Relaxed structures from a DFT study of Sn on Ga's site at the Ga core of the perfect 60° dislocation in GaAs (F-43m)

They can include metastable forms and reference structures, such as a clean host or a free molecule. Learned potentials proposed many of the starting structures, and made any amorphous part.

The defect in the dipole's cell (As288Ga287Sn, charge -1), relaxed in r2SCAN:
576
Lattice="18.9511 -19.7375 -0.8986 22.6495 19.7375 0.508 0 0 16.0337" pbc="T T T"
As 24.833 -0.438 -0.246
As 22.986 -3.714 0.001
Ga 18.327 -2.877 -0.01
Ga 25.289 -2.883 -0.004
Ga 23.164 -6.177 0.132
As 16.092 -3.75 0.081
As 30.347 -3.435 0.11
As 20.667 -16.857 0.221
Ga 23.04 -16.026 0.213
As 23.196 -13.559 0.238
Ga 25.558 -12.768 0.249
As 25.605 -10.278 0.224
Ga 20.921 -9.455 0.221
As 20.859 -6.995 0.158
As 27.952 -6.923 0.186
Ga 16.261 -6.189 0.221
Ga 30.299 -5.982 0.243
Ga 16.139 -16.028 0.276
As 16.28 -13.574 0.334
Ga 18.583 -12.739 0.27
As 18.618 -10.284 0.268
Ga 27.951 -9.441 0.258
Ga 14.066 -9.471 0.391
As 14.006 -7.05 0.392
Ga 11.638 -3.015 0.415
As 11.138 -0.64 0.382
As 11.782 -10.275 0.52
Ga 32.927 -2.747 0.513
Ga 9.468 -6.366 0.624
As 7.156 -7.049 0.731
As 9.465 -3.984 0.746
As 40.467 -0.429 0.688
As 33.533 -0.308 0.732
Ga 35.944 0.452 0.697
Ga 5.17 -2.857 0.882
As 36.479 2.879 0.85
Ga 32.145 3.992 1.03
Ga 34.446 7.058 0.973
As 5.715 -0.443 1.079
Ga 8.138 0.33 1.068
Ga 1.226 0.445 1.064
As 8.829 2.741 1.138
As 32.131 6.378 1.076
As 29.917 3.114 1.158
As 11.318 5.998 1.247
Ga 27.568 7.064 1.242
Ga 29.81 10.281 1.171
Ga 11.361 3.45 1.264
Ga 13.652 6.926 1.322
As 13.654 9.445 1.266
As 27.522 9.486 1.262
Ga 25.329 13.585 1.349
Ga 25.46 3.729 1.407
As 18.407 6.154 1.407
As 25.319 6.177 1.353
Ga 20.714 6.982 1.404
As 20.668 9.444 1.381
Ga 16 10.27 1.357
Ga 22.973 10.278 1.357
As 23.025 12.736 1.389
As 16.06 12.754 1.361
Ga 18.421 13.567 1.407
As 25.505 16.037 1.43
As 14.445 -0.54 1.538
As 16.256 2.837 1.456
As 23.219 2.857 1.499
Ga 18.559 3.688 1.487
As 18.664 16.032 1.494
Ga 21.027 16.872 1.495
As 21.366 -0.44 1.738
Ga 16.674 0.389 1.659
Ga 23.628 0.416 1.716
As 28.29 -0.362 1.755
As 19.504 -3.716 2.016
As 26.604 -3.657 2.029
Ga 21.778 -2.883 1.974
As 24.383 -6.977 2.148
Ga 14.922 -2.925 2.065
Ga 28.966 -2.781 2.06
Ga 30.289 0.898 2.053
Ga 19.548 -16.021 2.23
Ga 22.043 -12.734 2.241
As 22.091 -10.268 2.226
Ga 24.421 -9.453 2.217
As 17.411 -7.012 2.225
Ga 19.688 -6.17 2.153
Ga 26.712 -6.136 2.165
As 17.213 -16.877 2.269
As 19.714 -13.562 2.266
As 29.118 -10.317 2.284
Ga 17.478 -9.458 2.277
As 31.472 -6.882 2.289
Ga 15.182 -12.725 2.352
As 15.195 -10.291 2.379
Ga 12.863 -6.259 2.413
As 12.742 -3.847 2.398
Ga 10.633 -9.514 2.546
Ga 33.852 -6.119 2.459
As 34.028 -3.634 2.541
As 10.607 -7.117 2.602
Ga 36.466 -2.855 2.59
As 36.989 -0.423 2.699
Ga 39.37 0.425 2.69
Ga 6.068 -6.207 2.76
Ga 8.457 -3.093 2.793
Ga 32.591 0.725 2.781
As 6.156 -3.777 2.861
Ga 35.472 3.794 2.872
As 33.182 3.087 2.99
As 35.541 6.217 2.952
As 9.051 -0.727 3.093
As 2.292 -0.417 3.061
Ga 4.664 0.436 3.085
As 5.218 2.863 3.112
Ga 7.663 3.62 3.138
Ga 30.994 7.123 3.102
Ga 28.772 3.9 3.177
As 7.765 6.112 3.159
As 28.72 6.309 3.235
Ga 10.143 6.893 3.228
As 30.96 9.524 3.156
Ga 12.487 10.326 3.249
As 12.674 2.706 3.305
As 14.881 6.124 3.35
Ga 26.394 10.296 3.285
As 26.423 12.734 3.336
Ga 13.148 0.237 3.422
As 26.608 2.906 3.422
Ga 14.993 3.639 3.418
As 21.886 6.158 3.413
Ga 17.21 6.966 3.4
Ga 24.167 6.999 3.363
As 17.181 9.441 3.368
As 24.113 9.45 3.353
Ga 19.508 10.266 3.388
As 19.568 12.732 3.408
Ga 21.9 13.563 3.406
As 19.77 2.86 3.516
Ga 22.047 3.701 3.489
As 22.116 16.02 3.485
Ga 24.446 16.888 3.456
As 17.897 -0.442 3.709
Ga 20.159 0.412 3.701
Ga 27.057 0.486 3.712
As 24.828 -0.435 3.764
As 23.007 -3.708 3.999
Ga 18.316 -2.878 3.992
Ga 25.32 -2.876 3.992
Ga 23.173 -6.171 4.135
As 16.084 -3.753 4.085
As 20.657 -16.86 4.225
Ga 23.035 -16.026 4.218
As 23.194 -13.559 4.244
As 25.606 -10.275 4.232
Ga 20.924 -9.452 4.227
As 20.866 -6.992 4.163
As 27.953 -6.92 4.198
Ga 16.257 -6.192 4.227
As 30.333 -3.435 4.167
Ga 16.132 -16.032 4.285
As 16.278 -13.577 4.341
Ga 25.557 -12.766 4.257
Ga 18.581 -12.739 4.277
As 18.62 -10.284 4.275
Ga 27.952 -9.437 4.269
Ga 30.299 -5.988 4.264
Ga 14.062 -9.477 4.397
As 14.002 -7.055 4.399
Ga 11.64 -3.015 4.425
As 11.14 -0.64 4.39
As 11.779 -10.285 4.525
Ga 32.877 -2.737 4.527
Ga 9.468 -6.365 4.633
As 7.156 -7.047 4.74
As 40.439 -0.434 4.686
Ga 35.924 0.449 4.713
As 9.467 -3.984 4.755
As 33.513 -0.313 4.756
Ga 5.174 -2.858 4.893
As 36.471 2.874 4.857
Ga 32.146 3.966 5.025
Ga 34.442 7.046 4.977
As 5.723 -0.443 5.088
Ga 8.144 0.332 5.077
Ga 1.21 0.441 5.066
As 8.832 2.744 5.146
As 32.131 6.357 5.077
As 29.912 3.103 5.163
Ga 29.808 10.285 5.18
Ga 11.364 3.452 5.27
As 11.319 6.003 5.253
Ga 13.654 6.927 5.33
Ga 27.567 7.063 5.261
As 13.656 9.447 5.276
As 27.522 9.486 5.276
Ga 25.458 3.732 5.424
As 18.409 6.152 5.418
As 25.317 6.179 5.365
Ga 20.715 6.982 5.414
As 20.668 9.444 5.393
Ga 16.001 10.276 5.362
Ga 22.974 10.277 5.367
As 23.024 12.734 5.4
As 16.058 12.764 5.373
Ga 18.42 13.562 5.417
Ga 25.329 13.583 5.358
As 25.51 16.035 5.443
As 14.446 -0.541 5.546
As 16.257 2.836 5.465
As 23.218 2.858 5.509
Ga 18.56 3.687 5.497
As 18.623 16.027 5.492
Ga 21 16.865 5.492
As 21.362 -0.438 5.743
Ga 16.675 0.388 5.667
Ga 23.624 0.418 5.728
As 28.279 -0.364 5.773
As 19.494 -3.718 6.011
As 26.585 -3.659 6.042
Ga 21.764 -2.883 5.961
Ga 14.925 -2.927 6.074
Ga 28.941 -2.784 6.105
Ga 30.282 0.889 6.074
Ga 19.546 -16.023 6.236
Ga 22.041 -12.736 6.248
As 22.088 -10.27 6.233
Ga 24.419 -9.456 6.225
As 17.409 -7.013 6.23
As 24.378 -6.98 6.155
Ga 19.685 -6.171 6.155
Ga 26.706 -6.138 6.176
As 17.21 -16.879 6.276
As 19.712 -13.564 6.273
As 29.116 -10.32 6.294
Ga 17.476 -9.459 6.282
As 31.468 -6.887 6.306
Ga 15.18 -12.726 6.359
As 15.193 -10.292 6.385
Ga 12.863 -6.26 6.421
As 12.743 -3.848 6.407
Ga 33.845 -6.115 6.474
As 34 -3.629 6.549
Ga 10.633 -9.516 6.551
As 10.607 -7.119 6.609
Ga 36.444 -2.857 6.604
As 36.975 -0.424 6.711
Ga 39.361 0.423 6.698
Ga 6.07 -6.208 6.77
Ga 8.461 -3.093 6.803
Ga 32.582 0.729 6.811
As 6.161 -3.778 6.871
Ga 35.47 3.793 6.882
As 33.18 3.088 6.999
As 35.539 6.217 6.959
As 9.052 -0.727 7.102
As 2.288 -0.419 7.059
Ga 4.661 0.435 7.087
As 5.216 2.862 7.117
Ga 7.661 3.619 7.144
Ga 30.994 7.119 7.102
Ga 28.783 3.877 7.201
As 7.764 6.11 7.166
As 28.724 6.291 7.248
Ga 10.142 6.89 7.236
As 30.96 9.52 7.159
As 12.674 2.705 7.312
Ga 12.485 10.322 7.259
Ga 26.394 10.299 7.296
As 26.424 12.735 7.345
Ga 13.147 0.236 7.429
As 26.609 2.901 7.435
Ga 14.993 3.637 7.426
As 14.882 6.122 7.358
As 21.886 6.157 7.423
Ga 17.208 6.971 7.407
Ga 24.166 7 7.374
As 17.176 9.449 7.378
As 24.113 9.45 7.363
Ga 19.505 10.269 7.397
As 19.562 12.736 7.423
Ga 21.894 13.565 7.414
As 19.771 2.857 7.525
Ga 22.047 3.7 7.5
As 22.095 16.023 7.487
Ga 24.433 16.887 7.459
As 17.898 -0.444 7.718
Ga 20.16 0.41 7.71
Ga 27.059 0.482 7.74
As 24.823 -0.433 7.771
As 22.957 -3.719 7.987
Ga 18.326 -2.878 8.001
Ga 25.246 -2.883 7.972
Ga 23.157 -6.18 8.137
As 16.091 -3.751 8.095
As 20.661 -16.859 8.229
Ga 23.036 -16.028 8.224
As 25.6 -10.282 8.239
Ga 20.917 -9.457 8.233
As 20.854 -6.998 8.167
As 27.942 -6.931 8.206
Ga 16.26 -6.191 8.235
As 30.295 -3.444 8.188
Ga 16.136 -16.03 8.296
As 16.277 -13.576 8.349
As 23.193 -13.562 8.251
Ga 25.555 -12.771 8.264
Ga 18.58 -12.741 8.285
As 18.615 -10.286 8.281
Ga 27.946 -9.448 8.28
Ga 30.284 -5.993 8.277
Ga 14.064 -9.474 8.404
As 14.005 -7.053 8.406
Ga 11.642 -3.015 8.434
As 11.141 -0.64 8.4
As 11.78 -10.281 8.531
Ga 9.469 -6.367 8.641
Ga 32.865 -2.743 8.564
As 7.158 -7.05 8.748
As 40.455 -0.434 8.683
Ga 35.929 0.453 8.737
As 9.469 -3.985 8.764
As 33.505 -0.309 8.786
Ga 5.17 -2.858 8.898
As 36.474 2.88 8.867
Ga 32.14 3.977 9.028
Ga 34.441 7.051 8.982
As 5.716 -0.443 9.094
Ga 8.138 0.33 9.083
Ga 1.218 0.442 9.066
As 32.127 6.366 9.081
As 8.828 2.74 9.153
As 29.928 3.055 9.185
Ga 29.811 10.28 9.188
Ga 11.362 3.448 9.277
As 11.317 5.997 9.261
Ga 13.652 6.921 9.337
Ga 27.568 7.064 9.266
As 13.653 9.438 9.284
As 27.523 9.486 9.282
Ga 25.458 3.732 9.434
As 18.407 6.153 9.424
As 25.318 6.179 9.374
Ga 20.714 6.982 9.422
As 20.668 9.444 9.399
Ga 15.993 10.283 9.372
Ga 22.973 10.278 9.375
As 23.025 12.735 9.406
As 16.042 12.774 9.394
Ga 18.406 13.573 9.429
Ga 25.329 13.585 9.365
As 25.506 16.037 9.445
As 16.256 2.836 9.474
As 23.218 2.856 9.519
Ga 18.559 3.687 9.504
As 18.603 16.039 9.513
Ga 20.987 16.869 9.5
As 14.446 -0.542 9.555
Ga 16.676 0.387 9.676
Ga 23.623 0.415 9.738
As 21.363 -0.441 9.754
As 28.294 -0.383 9.782
As 19.502 -3.716 10.028
As 26.466 -3.695 9.999
Ga 21.775 -2.884 9.98
Ga 14.928 -2.926 10.083
Ga 28.773 -2.855 10.058
Ga 19.552 -16.023 10.241
As 22.077 -10.279 10.239
Ga 24.403 -9.474 10.231
As 17.412 -7.008 10.24
As 24.35 -7.001 10.158
Ga 19.689 -6.169 10.166
Ga 26.67 -6.171 10.175
Ga 30.318 0.849 10.167
As 17.224 -16.872 10.283
As 19.712 -13.564 10.28
Ga 22.038 -12.743 10.255
As 29.107 -10.335 10.304
Ga 17.482 -9.452 10.291
As 31.448 -6.907 10.315
Ga 15.189 -12.713 10.366
As 15.198 -10.281 10.393
Ga 12.865 -6.261 10.43
As 12.746 -3.848 10.416
Ga 33.82 -6.093 10.496
Ga 10.635 -9.517 10.561
As 10.609 -7.119 10.618
As 33.979 -3.609 10.597
Ga 36.421 -2.835 10.632
As 37.027 -0.409 10.714
Ga 39.391 0.426 10.694
Ga 6.07 -6.208 10.777
Ga 8.458 -3.093 10.81
As 6.157 -3.777 10.877
Ga 32.655 0.764 10.873
Ga 35.488 3.817 10.889
As 33.193 3.133 11
As 35.546 6.237 10.965
As 9.05 -0.727 11.11
As 2.283 -0.417 11.068
Ga 4.657 0.433 11.096
As 5.212 2.859 11.125
Ga 30.995 7.118 11.112
Ga 7.658 3.615 11.151
Ga 28.788 3.881 11.195
As 7.758 6.102 11.175
Ga 10.138 6.882 11.243
As 30.962 9.519 11.169
As 12.672 2.705 11.321
As 28.724 6.294 11.25
Ga 12.478 10.313 11.263
Ga 26.394 10.3 11.302
Ga 13.147 0.236 11.438
As 26.615 2.9 11.439
Ga 14.992 3.637 11.435
As 14.88 6.122 11.367
As 21.885 6.158 11.431
Ga 17.207 6.969 11.414
Ga 24.166 7.001 11.382
As 17.177 9.446 11.38
As 24.112 9.452 11.371
Ga 19.505 10.268 11.402
As 19.566 12.734 11.422
As 26.423 12.737 11.352
Ga 21.897 13.566 11.419
As 19.77 2.858 11.533
Ga 22.047 3.7 11.508
As 22.102 16.024 11.486
Ga 24.436 16.889 11.463
As 17.898 -0.444 11.728
Ga 20.16 0.41 11.72
Ga 27.061 0.477 11.733
As 24.828 -0.439 11.781
As 22.983 -3.714 12.017
As 30.009 -3.652 12.049
Ga 18.327 -2.878 12.013
Ga 25.283 -2.885 12.008
As 16.092 -3.751 12.106
As 20.653 -16.865 12.241
Ga 23.026 -16.04 12.234
As 25.564 -10.324 12.248
Ga 20.929 -9.446 12.244
As 20.862 -6.989 12.18
As 27.857 -7.027 12.211
Ga 16.261 -6.19 12.245
Ga 23.166 -6.176 12.153
Ga 16.2 -15.964 12.305
As 23.176 -13.579 12.261
Ga 25.534 -12.8 12.274
Ga 18.605 -12.713 12.295
As 18.628 -10.266 12.292
Ga 27.898 -9.508 12.287
Ga 30.154 -6.103 12.256
As 16.308 -13.528 12.359
Ga 14.065 -9.474 12.415
As 14.006 -7.052 12.416
Ga 11.641 -3.015 12.442
As 11.139 -0.641 12.408
As 11.782 -10.281 12.542
Ga 9.469 -6.367 12.65
Sn 32.609 -2.514 12.712
As 40.448 -0.432 12.7
Ga 36.114 0.617 12.73
As 7.157 -7.049 12.756
As 9.468 -3.985 12.772
As 33.809 -0.094 12.808
Ga 5.169 -2.857 12.906
As 36.557 2.999 12.881
Ga 32.141 3.978 13.043
Ga 34.444 7.051 12.995
As 5.715 -0.442 13.103
Ga 8.138 0.331 13.092
Ga 1.211 0.437 13.08
As 32.13 6.367 13.095
As 8.828 2.742 13.162
As 29.924 3.067 13.177
Ga 29.811 10.281 13.196
Ga 11.361 3.451 13.287
As 11.316 5.999 13.27
Ga 13.652 6.925 13.347
Ga 27.569 7.064 13.271
As 13.653 9.444 13.292
As 27.523 9.486 13.289
Ga 25.46 3.73 13.435
As 18.407 6.153 13.432
As 25.319 6.178 13.38
Ga 20.713 6.983 13.43
As 20.667 9.445 13.406
Ga 15.997 10.275 13.375
Ga 22.972 10.28 13.382
As 23.024 12.738 13.414
As 16.06 12.763 13.381
Ga 18.421 13.566 13.431
Ga 25.328 13.587 13.373
As 16.256 2.836 13.483
As 23.22 2.856 13.525
Ga 18.559 3.687 13.513
As 18.636 16.03 13.498
As 25.504 16.039 13.453
Ga 21.007 16.869 13.501
As 14.446 -0.541 13.564
Ga 16.675 0.388 13.685
Ga 23.626 0.413 13.745
As 21.365 -0.44 13.764
As 28.304 -0.389 13.772
As 19.505 -3.715 14.041
Ga 21.779 -2.884 13.997
Ga 30.359 0.812 14.008
As 26.532 -3.686 14.068
Ga 14.927 -2.926 14.092
Ga 28.867 -2.846 14.051
Ga 24.409 -9.469 14.244
As 24.359 -6.995 14.178
Ga 19.69 -6.169 14.178
Ga 26.683 -6.164 14.195
As 17.231 -16.87 14.297
Ga 19.558 -16.021 14.259
As 19.716 -13.562 14.293
Ga 22.041 -12.74 14.269
As 22.082 -10.275 14.253
As 29.112 -10.33 14.309
Ga 17.483 -9.452 14.303
As 17.413 -7.008 14.251
As 31.453 -6.884 14.296
Ga 15.19 -12.712 14.381
As 15.198 -10.28 14.406
Ga 12.864 -6.26 14.438
As 12.745 -3.848 14.425
Ga 33.853 -6.123 14.481
Ga 10.635 -9.516 14.57
As 10.608 -7.118 14.627
As 34.145 -3.659 14.618
Ga 36.522 -2.843 14.63
As 37.042 -0.401 14.727
Ga 39.399 0.429 14.728
Ga 6.069 -6.208 14.785
Ga 8.457 -3.092 14.818
Ga 32.659 0.775 14.788
As 6.156 -3.777 14.885
Ga 35.481 3.819 14.909
As 33.184 3.134 15.03
As 35.547 6.238 14.982
As 9.049 -0.727 15.119
As 2.284 -0.416 15.081
Ga 4.658 0.434 15.107
As 5.213 2.86 15.135
Ga 30.994 7.118 15.123
Ga 7.659 3.616 15.163
Ga 28.783 3.877 15.191
As 7.76 6.105 15.184
As 30.961 9.52 15.178
As 12.671 2.706 15.33
As 28.724 6.291 15.255
Ga 10.14 6.886 15.256
Ga 12.482 10.328 15.273
Ga 26.394 10.3 15.309
Ga 13.146 0.237 15.446
As 26.613 2.895 15.442
Ga 14.991 3.639 15.444
As 14.88 6.124 15.376
As 21.886 6.158 15.438
Ga 17.208 6.969 15.422
Ga 24.166 7.001 15.388
As 17.177 9.446 15.39
As 24.113 9.451 15.378
Ga 19.505 10.268 15.411
As 19.568 12.734 15.433
As 26.423 12.737 15.36
Ga 21.898 13.568 15.429
As 19.771 2.858 15.541
Ga 22.047 3.7 15.514
As 22.103 16.026 15.499
Ga 24.437 16.889 15.474
As 17.899 -0.443 15.737
Ga 20.161 0.411 15.728
Ga 27.07 0.473 15.722
